Simulation summary

1. cyclo[C(CHCH2)CHCHCHCH]* + O* → cyclo[C(CHCH)CHCHCHCH]* + OH* on Ru(0001): harmonic transition-state theory on RPBE//rev-vdW-DF2 200 °C forward rate constant per site at unit coverages, log10(k/s⁻¹) -3.1, 300 °C forward rate constant per site at unit coverages, log10(k/s⁻¹) -0.2, 400 °C forward rate constant per site at unit coverages, log10(k/s⁻¹) 1.8, lg(k_rev/s⁻¹) at 300 °C, site-normalised, unit coverages 4.1
2. surface step BH2OC(CH3)(CHC(CH3)(O))* → BHOC(CH3)(CHC(CH3)(O))* + H* on the Mo(321) surface: harmonic transition-state theory on optB88-vdW//rev-vdW-DF2 (remark: the same calculation in rev-vdW-DF2 missed its lab check on barriers) log10 of the forward rate constant in s⁻¹ at 200 °C 11.5, log10 of the forward rate constant in s⁻¹ at 300 °C 11.8, log10 of the forward rate constant in s⁻¹ at 400 °C 12.0, lg(k_rev/s⁻¹) at 300 °C, site-normalised, unit coverages 5.8, log10 of the reactive sticking coefficient at 300 °C 0.0